Q: What does ωB97M-V//ωB97X-D3(BJ) give for gaseous AlI (name: aluminium monoiodide)?
A: The contribution of aluminum 3s atomic orbitals to the molecular orbital that loses an electron on vertical ionization is 43 %, the contribution of iodine 5p atomic orbitals to the molecular orbital that loses an electron on vertical ionization is 39 %, the contribution of aluminum 3p atomic orbitals to the molecular orbital that loses an electron on vertical ionization is 15 % and the hole-orbital RMS radius (vertical ionisation) is 2.1 angstrom.